compound  case  theory  remark  total hydrogen spin population [electrons]  total hafnium spin population [electrons]  total oxygen spin population [electrons]
baddeleyite-type hafnia  point defect H_i, q = 0, S = 1/2, approximately C1 symmetry  PBEsol on HSE06 geometries  this charge is never the stable one  0.54  0.08  0.37